Simulation summary

a-SiO$_{2}$ functionalized with OH at 4.1 groups/nm², C atom (in a molecule with no bond to the surface; bonded to 2 H, C and Si) of intact adsorbed Si(nPr)Cl3, adsorbate coverage of 0.69 per nm² | r²SCAN ΔSCF on r²SCAN+rVV10 geometries (remark: its lab check passed, but had no case like this; one small patch, and a learned potential made the glass; the surface is metastable, as it has a lower form) | core-level C 1s binding energy (from the vacuum level of the adsorbate-free surface, calibrated to one measured line): 289.83 eV